DFT results

According to r2SCAN+rVV10, rutile TiO2 with 2 Al for Ti and 1 O vacancy in 8 formula units (lowest arrangement found, (110) film clamped to the lattice of RuO2, space group Cm) (remark: not checked against measurements; the film keeps a shear from its dopants' order) has a basal-parameter misfit strain imposed on the film plane (+ tensile, − compressive) of -1.49 % and a strain applied to the film plane via the c lattice parameter (tension positive) of 5.16 %.